r²SCAN-D4/SMD//B3LYP-D4 with 12 explicit outer waters run on aqueous binding of HPO4²⁻ to [Pb(H2O)6]²⁺ yielding [Pb(HPO4)(H2O)3] + 3 H2O, ligand, in any protonation state: phosphate (remark: the same calculation in ωB97M-V/SMD missed its lab check; the method's mean absolute error on like measurements is 1.9 log units) finished: log stability constant (log₁₀ K) at 25 °C = 5.1